Computed values

r2SCAN run on SrZn2Ge2 (No. 139) finished: theoretical density = 5.90 g/cm³, cohesive energy = 2.84 eV atom⁻¹, N(EF) = 0.306 per eV per atom
r2SCAN run on CaPb2TeO6 (R-3) finished: theoretical density = 7.84 g/cm³, decomposition energy ΔEd (compound minus competing phases) = 6 meV per atom, cohesive energy = 4.43 eV atom⁻¹ [expt.: CaPb2TeO6 (monoclinic): density = 7.888 g/cm³ (X-ray density)]
r2SCAN run on Pd2Tl2Pb (P-3m1) finished: theoretical density = 12.17 g/cm³, cohesive energy = 3.20 eV atom⁻¹, N(EF) = 0.366 per eV per atom
r2SCAN run on Li3Be4Si4 (No. 139) finished: theoretical density = 1.89 g/cm³, decomposition energy ΔEd (compound minus competing phases) = 110 meV per atom, cohesive energy = 3.52 eV atom⁻¹, N(EF) = 0.16 per eV per atom
r2SCAN run on Te2S (C2) finished: theoretical density = 4.96 g/cm³, decomposition energy ΔEd (compound minus competing phases) = 28 meV per atom, cohesive energy = 2.47 eV atom⁻¹
r2SCAN run on Na3Ge3AsP2 (No. 160) finished: theoretical density = 3.46 g/cm³, decomposition energy ΔEd (compound minus competing phases) = 34 meV per atom
vdW-DF-cx run on ThSbTe (No. 129) finished: theoretical density = 9.13 g/cm³, decomposition energy ΔEd (compound minus competing phases) = -62 meV per atom, N(EF) = 0.48 per eV per atom
r2SCAN run on InGeO3 (P-31m) finished: theoretical density = 5.32 g/cm³, decomposition energy ΔEd (compound minus competing phases) = 19 meV per atom, cohesive energy = 4.69 eV atom⁻¹
r²SCAN+D4 run on Zr2Te3 (No. 160) finished: theoretical density = 6.56 g/cm³, decomposition energy ΔEd (compound minus competing phases) = 85 meV per atom, N(EF) = 0.37 per eV per atom
r2SCAN run on K2BaO2 (No. 164) finished: theoretical density = 3.87 g/cm³, decomposition energy ΔEd (compound minus competing phases) = 40 meV per atom, cohesive energy = 3.65 eV atom⁻¹
r²SCAN+rVV10 run on LaBi2O4Cl (P4/mmm) finished: theoretical density = 7.76 g/cm³, decomposition energy ΔEd (compound minus competing phases) = -45 meV per atom, cohesive energy = 5.00 eV atom⁻¹
r²SCAN+rVV10 run on lanthanum monobromide (LaBr) (No. 166) finished: theoretical density = 5.05 g/cm³
r2SCAN run on V2IrBe3 (No. 166) finished: theoretical density = 8.11 g/cm³, decomposition energy ΔEd (compound minus competing phases) = 121 meV per atom, cohesive energy = 5.03 eV atom⁻¹, N(EF) = 0.62 per eV per atom
r2SCAN run on YThZr (No. 107) finished: theoretical density = 7.84 g/cm³, cohesive energy = 5.13 eV atom⁻¹, N(EF) = 0.995 per eV per atom
r2SCAN run on B1 barium sulfide finished: theoretical density = 4.24 g/cm³, decomposition energy ΔEd (compound minus competing phases) = -330 meV per atom, cohesive energy = 4.92 eV atom⁻¹ [expt.: density = 4.3 g/cm³ (cubic, 293 K), cohesive energy = 4.7 eV per atom (from formation heats)]
r2SCAN run on Na3AlP2 (No. 72) finished: theoretical density = 1.96 g/cm³, decomposition energy ΔEd (compound minus competing phases) = -67 meV per atom, cohesive energy = 2.92 eV atom⁻¹ [expt.: density = 1.94 g/cm³ (orthorhombic, X-ray density)]
r2SCAN run on CaPt (No. 63) finished: theoretical density = 8.57 g/cm³, cohesive energy = 4.82 eV atom⁻¹, N(EF) = 0.13 per eV per atom
r2SCAN run on La2CdSnO6 (No. 14) finished: theoretical density = 7.08 g/cm³, decomposition energy ΔEd (compound minus competing phases) = 9 meV per atom, cohesive energy = 5.63 eV atom⁻¹
r2SCAN run on TlBi3O4Cl2 (No. 38) finished: theoretical density = 7.97 g/cm³, decomposition energy ΔEd (compound minus competing phases) = -1 meV per atom, cohesive energy = 3.61 eV atom⁻¹
r2SCAN run on Ti2W5Tc (No. 123) finished: theoretical density = 14.80 g/cm³, decomposition energy ΔEd (compound minus competing phases) = 39 meV per atom, cohesive energy = 7.10 eV atom⁻¹, N(EF) = 0.52 per eV per atom
r2SCAN run on TaP (P63/mmc) finished: theoretical density = 11.22 g/cm³, cohesive energy = 6.60 eV atom⁻¹, N(EF) = 0.40 per eV per atom [expt.: TaP (NbAs type, I41md): density = 10.9 g/cm³]
r²SCAN+rVV10 run on NaLiSn (No. 194) finished: theoretical density = 3.70 g/cm³, decomposition energy ΔEd (compound minus competing phases) = 80 meV per atom, cohesive energy = 2.34 eV atom⁻¹, N(EF) = 0.27 per eV per atom
r2SCAN run on CuTiTe2 (No. 156) finished: theoretical density = 6.21 g/cm³, decomposition energy ΔEd (compound minus competing phases) = 155 meV per atom, cohesive energy = 3.74 eV atom⁻¹, N(EF) = 0.17 per eV per atom
r²SCAN+rVV10 run on Ba2Sc2Ge2O (No. 139) finished: theoretical density = 5.10 g/cm³, decomposition energy ΔEd (compound minus competing phases) = -37 meV per atom, cohesive energy = 4.99 eV atom⁻¹, N(EF) = 0.01 per eV per atom